We ran DFT (r2SCAN) on InGa$_{5}$BAs$_{7}$ (R3m) (uniaxial strain ε = -1.5% along [0001]) and found that its lattice constant a is 3.983 Å, its lattice constant c is 67.48 Å, its density is 5.367 g/cm³, its mean distance to the nearest neighbour is 2.375 Å, its shortest distance from Ga to its first shell of neighbours is 2.409 Å and its longest distance from Ga to its first shell of neighbours is 2.438 Å.
When Pd$_{10}$ZnAg (C2/m) is calculated with DFT (r2SCAN), the density of states within about 0.4 eV of the Fermi level is 1.205 states/eV per atom.
We ran r2SCAN+rVV10 on BaPd$_{2}$Ga (R$\bar{3}$m) and found that its energy of formation is -0.70 eV/atom.
When Ti$_{3}$Mo$_{3}$SnGe (R3) is calculated with DFT (PBEsol) (remark: without LO-TO splitting), the top optical phonon is 273 cm-1.
We ran PET-OMat-S (machine-learned potential) on MgBe$_{2}$As$_{2}$ (P$\bar{3}$m1) and found that its lowest optical phonon at the zone centre (negative if imaginary) is 92.90 cm⁻¹.
We ran DFT (PBEsol) on MoP$_{2}$ (C2/m) (-3% (001) biaxial strain) (remark: doubtful: the average over energy may be far from the value at the Fermi level itself, and can even change the other way) and found that its density of states within about 0.2 eV of the Fermi level is 0.203 states/eV per atom.
When Al$_{5}$As$_{2}$P$_{3}$ (R3m) (+1.5% (0001) biaxial strain) is calculated with hybrid DFT (HSE06), the volume is 21.9 Å³/atom.
We ran PET-OMat-S (machine-learned potential) on Cs3LaSc2S6 (Cm) and found that its volume is 28.5 Å³/atom.
When SiCl$_{4}$ (C2/c) (3 GPa) is calculated with rVV10, the calculated smallest direct gap is 5.262 eV.
We ran DFT-LDA on SrO$_{2}$ (Immm) (uniaxial strain ε = +1% along [100]) and found that its calculated smallest direct gap is 2.137 eV.
We ran DFT (PBEsol) on TiMoSb (I4mm) and found that its resistivity times mean free path, ρλ (mean over directions) is 9.665 10⁻¹⁶ Ω m², its resistivity times mean free path, ρλ (in the basal plane) is 13.43 10⁻¹⁶ Ω m², its resistivity times mean free path, ρλ (along c) is 6.191 10⁻¹⁶ Ω m², its Poisson's ratio (Hill average) is 0.304, its longitudinal speed of sound in a polycrystal is 5.581 km/s and its transverse speed of sound in a polycrystal is 2.960 km/s.
When Ge3Si2 (R-3m) is calculated with optB88-vdW, the energy of formation is 0.03 eV/atom.
We ran optPBE-vdW on LuSnO$_{2}$ (C2/m) and found that its volume is 17.3 Å³/atom.
When La$_{3}$Tl$_{2}$Ga (P$\bar{3}$m1) is calculated with DFT (r2SCAN), the density of states within about 0.4 eV of the Fermi level is 0.724 states/eV per atom.
We ran DFT (PBEsol) on SrPtCuZn (R3m) (+2.4% uniaxial strain along [1-100]) (remark: without LO-TO splitting) and found that its top optical phonon is 229 cm-1.
When Ga$_{3}$AlSb$_{4}$ (Cm) is calculated with MACE-MPA-0 (machine-learned potential), the volume is 30.3 Å³/atom.
When Co3Si (P63/mmc) (-2.4% uniaxial strain along [0001]) is calculated with HISS, the lowest optical phonon at the zone centre (negative if imaginary) is -72.89 cm⁻¹.
When BeZnO$_{2}$ (I$\bar{4}$2d) (+1% (100) biaxial strain) is calculated with DFT (PBEsol), the calculated band gap is 2.72 eV.
We ran DFT-LDA on Sr$_{3}$PBr$_{3}$ (Pm$\bar{3}$m) and found that its calculated band gap is 1.37 eV.
When KCuTe (Cmcm) is calculated with DFT (r2SCAN), the density is 3.062 g/cm³, the mean distance to the nearest neighbour is 2.782 Å, the lattice constant a is 6.919 Å, the lattice constant b is 13.39 Å, the lattice constant c is 5.390 Å and the mean distance from the Te site to its 2 nearest neighbours is 2.443 Å.
We ran sX-LDA on ZrSn2S5Se (P3m1) (-0.8% biaxial strain in the (0001) plane) and found that its calculated smallest direct gap is 1.574 eV, its energy relative to the unstrained cell is 1.628 meV/atom and its mean in-plane stress, positive in tension is -1.362 GPa.
When MoPt$_{2}$Cu (P4/mmm) is calculated with DFT (PBEsol) (remark: doubtful), the resistivity from phonons at 300 K (in the basal plane) is 10.00 μΩ cm, the resistivity from phonons at 300 K (along c) is 10.04 μΩ cm, the electron-phonon coupling constant λ is 0.317 and the electrons' mean free path at 300 K is 11.87 nm.
When Sr$_{2}$Li$_{2}$SiGe (P4mm) is calculated with DFT (PBEsol), the calculated band gap is 0.00 eV.
We ran M06-SX on Sr$_{2}$Bi$_{2}$O$_{7}$ (Imma) (uniaxial strain ε = -2.4% along [001]) and found that its calculated band gap is 2.28 eV.